Simulation summary

[ωB97M-V/SMD//B3LYP-D4] the aqueous cleavage of the Ge-Ge bond of GeH3-GeH3 (a cluster model of germanium) by acid hydrolysis with H3O⁺, 3 further explicit waters, etchant at 1 mol/L, direct path with no adduct (remark: this method missed its lab check): ΔE_elec of the reactant complex vs. separated reactants = -21.9 kJ mol⁻¹, electronic energy of the transition state relative to the separated reactants (Ge-O forms, Ge-Ge breaks and 2 H transfers) = 147.2 kJ/mol, E_elec(PC) rel. to isolated reactants = -8.7 kJ mol⁻¹
[ωB97M-V/SMD//B3LYP-D4] the aqueous cleavage of the In-N bond of InCl2(H2O)-NHIn(OH)2(H2O) (a cluster model of InN) by HCl, 3 further explicit waters, etchant at 1 mol/L, its parts already together, a path on which the metal first binds the new group (remark: this method missed its lab check; includes the metal's uptake of water; the metal may hold too few waters; forms with a further bridge, which can be much lower, were left out): ΔE_elec of the reactant complex vs. separated reactants = -151.0 kJ mol⁻¹, electronic energy change from the separated reactants to the first transition state (forming the In-Cl bond) = -135.2 kJ mol⁻¹, ΔE_elec (separated reactants → INT, bond intact, new metal-bound group other than H2O) = -158.1 kJ mol⁻¹, electronic energy of transition state 2, where the indium–nitrogen bond breaks and 2 hydrogen transfers occur, relative to infinitely separated reactants = -88.9 kJ mol⁻¹, E_elec(PC) rel. to isolated reactants = -170.7 kJ mol⁻¹
[ωB97M-V/SMD//B3LYP-D4] H2O2 oxidation of the Ge–Ge linkage of Ge(OH)2F-GeH3 (a molecular model of germanium) in water, with 3 extra water molecules treated explicitly, 1 mol L⁻¹ etchant, oxidation via a multistep mechanism (remark: this method missed its lab check): ΔE_elec of the reactant complex vs. separated reactants = -41.0 kJ mol⁻¹, relative electronic energy of TS1 (Ge–O formation and H transfer, separated reactants set to zero) = -9.5 kJ mol⁻¹, E_elec rel. to isolated reactants (INT, adduct) = -13.2 kJ mol⁻¹, ΔE(TS2) relative to separated reactants, Ge-O formation with Ge-Ge and O-O cleavage and H transfer = 51.2 kJ mol⁻¹, E_elec(PC) rel. to isolated reactants = -402.1 kJ mol⁻¹
[ωB97M-V/SMD//B3LYP-D4] Ga-N bond breaking by F⁻(aq) in GaN modeled as a Ga(NH2)2(NH3)-NHGa(NH2)2(NH3) cluster, pathway with the entering group first bound to the metal, at 1 M etchant with 3 more explicit waters (remark: this method missed its lab check; includes the metal's uptake of water; the metal may hold too few waters; forms with a further bridge, which can be much lower, were left out): ΔE_elec of the reactant complex vs. separated reactants = -134.6 kJ mol⁻¹, electronic energy change from the separated reactants to the first transition state (forming the Ga-F bond) = -92.2 kJ mol⁻¹, ΔE_elec (separated reactants → INT, bond intact, new metal-bound group other than H2O) = -105.0 kJ mol⁻¹, ΔE_elec of the Ga–N bond-breaking transition state TS2 vs. separated reactants = -80.2 kJ mol⁻¹, E_elec(PC) rel. to isolated reactants = -98.4 kJ mol⁻¹
[ωB97M-V/SMD//B3LYP-D4] wet-etch reaction in which aqueous OH⁻ breaks the Ge-Ge bond of germanium modeled as a GeH2(GeH3)-GeH3 cluster, with 6 extra water molecules treated explicitly, 1 mol L⁻¹ etchant, direct pathway involving no adduct (remark: this method missed its lab check): ΔE_elec of the reactant complex vs. separated reactants = -23.5 kJ mol⁻¹, electronic energy of the intermediate (bond cleaved, new group on the center) relative to the separated reactants = 20.0 kJ mol⁻¹, electronic energy change from the isolated reactants to transition state 2 (hydrogen transfer) = 63.8 kJ mol⁻¹, E_elec(PC) rel. to isolated reactants = -9.1 kJ mol⁻¹
[ωB97M-V/SMD//B3LYP-D4] breaking of the Si-O bond in Si(OH)3-OH with HF2⁻ as the aqueous etching species, associative pathway, 4 additional explicit waters, etchant concentration 1 mol/L (remark: this method missed its lab check): ΔE_elec of the reactant complex vs. separated reactants = -57.8 kJ mol⁻¹, relative electronic energy of TS1 (Si–F formation and H transfer, separated reactants set to zero) = -20.2 kJ mol⁻¹, electronic energy of adduct IM1 with respect to the separated reactants = -38.7 kJ mol⁻¹, electronic energy change from the isolated reactants to transition state 2 (hydrogen transfer) = -37.3 kJ mol⁻¹, electronic energy of the second reaction intermediate (adduct) measured from the reactants at infinite separation = -53.7 kJ mol⁻¹, electronic energy of TS3 (Si-O bond cleavage) relative to the separated reactants = -44.7 kJ mol⁻¹
[ωB97M-V/SMD//B3LYP-D4] the aqueous cleavage of the Si-H bond of Si(SiH3)3-H (a cluster model of silicon) by OH⁻, 6 further explicit waters, etchant at 1 mol/L, associative path (remark: this method missed its lab check): ΔE_elec of the reactant complex vs. separated reactants = -19.5 kJ mol⁻¹, electronic energy change from the separated reactants to the first transition state (forming the Si-O bond) = -9.1 kJ mol⁻¹, E_elec rel. to isolated reactants (INT, adduct) = -22.0 kJ mol⁻¹, E_elec of the Si–H cleavage/H-transfer transition state TS2 relative to the sum of the isolated reactant energies = 36.0 kJ mol⁻¹, E_elec(PC) rel. to isolated reactants = -81.6 kJ mol⁻¹
[ωB97M-V/SMD//B3LYP-D4] the aqueous oxidation of the Si-Si bond of SiH(SiH3)F-SiH3 (a cluster model of silicon) by H2O2 with HCl, 3 further explicit waters, etchant at 1 mol/L, its parts already together, multistep oxidation (remark: this method missed its lab check): ΔE_elec of the reactant complex vs. separated reactants = -39.9 kJ mol⁻¹, relative electronic energy of TS1 (Si–O formation and H transfer, separated reactants set to zero) = 14.1 kJ mol⁻¹, E_elec rel. to isolated reactants (INT, adduct) = 13.6 kJ mol⁻¹, electronic energy of the second transition state relative to the separated reactants (2 Si-O bonds form, Si-Si breaks, O-O breaks and H transfer) = 41.7 kJ/mol, E_elec(PC) rel. to isolated reactants = -574.2 kJ mol⁻¹
[ωB97M-V/SMD//B3LYP-D4] aqueous etching of the Ge-O bond in a Ge(GeH3)3-OGeH3 cluster modelling native germanium oxide by anionic HF2⁻, associative pathway, 3 additional explicit waters, etchant concentration 1 mol/L (remark: this method missed its lab check): ΔE_elec of the reactant complex vs. separated reactants = -40.2 kJ mol⁻¹, E_elec rel. to isolated reactants (INT, adduct) = -24.5 kJ mol⁻¹, electronic energy of the second transition state relative to the separated reactants (Ge-F forms, Ge-O breaks and H transfer) = -1.7 kJ/mol, E_elec(PC) rel. to isolated reactants = -53.4 kJ mol⁻¹
[ωB97M-V/SMD//B3LYP-D4] aqueous-phase oxidation of GeH3-SiH3 (a model cluster for SiGe) with H2SO5 at the Ge-Si bond, one-step oxidation mechanism, with 3 additional explicit waters, etchant as a preformed complex at 1 M (remark: this method missed its lab check): ΔE_elec of the reactant complex vs. separated reactants = -19.2 kJ mol⁻¹, electronic energy of the transition state relative to the separated reactants (Ge-O forms, Si-O forms, Ge-Si breaks, O-O breaks and 2 H transfers) = 90.1 kJ/mol, E_elec(PC) rel. to isolated reactants = -475.8 kJ mol⁻¹
[ωB97M-V/SMD//B3LYP-D4] aqueous oxidation of the Si-H bond of SiH-H on an edge of a ten-atom cage cut from silicon and capped with H, as on a (100) face (a cluster model of silicon) by peracetic acid with HF, one-step oxidation mechanism, with 3 additional explicit waters, etchant as a preformed complex at 1 M (remark: this method missed its lab check): ΔE_elec of the reactant complex vs. separated reactants = -25.4 kJ mol⁻¹, electronic energy of the transition state relative to the separated reactants (Si-O forms, H-O forms, Si-H breaks, O-O breaks and 4 H transfers) = 84.8 kJ/mol, E_elec(PC) rel. to isolated reactants = -462.2 kJ mol⁻¹
[ωB97M-V/SMD//B3LYP-D4] the aqueous cleavage of the Hf-O bond of Hf(OH)3-OY(OH)2(H2O) (a cluster model of doped or mixed HfO2) by H3PO4, 3 further explicit waters, etchant at 1 mol/L, a path on which the metal first binds the new group (remark: this method missed its lab check; includes the metal's uptake of water; the metal may hold too few waters; forms with a further bridge, which can be much lower, were left out): ΔE_elec of the reactant complex vs. separated reactants = -229.9 kJ mol⁻¹, electronic energy change from the separated reactants to the first transition state (forming the Hf-O bond) = -210.4 kJ mol⁻¹, ΔE_elec of Int1 (incoming non-aqua ligand coordinated to the metal, bond not yet cleaved) relative to infinitely separated reactants = -285.3 kJ mol⁻¹, electronic energy change from the isolated reactants to transition state 2 (hydrogen transfer) = -245.9 kJ mol⁻¹, second-intermediate electronic energy (bond not yet cleaved, incoming non-water group coordinated to the metal, zero at infinitely separated reactants) = -249.4 kJ mol⁻¹, electronic energy of TS3 (Hf-O bond cleavage) relative to the separated reactants = -238.8 kJ mol⁻¹